Formula & Symmetry & Functional & Hole self-trapping energy [eV] & Depth of the hole polaron level [eV] \\
\hline
Ca$_{3}$BO$_{3}$P & P6$_{3}$/mmc, #194 & r²SCAN+rVV10 & 0.26 & 0.77 \\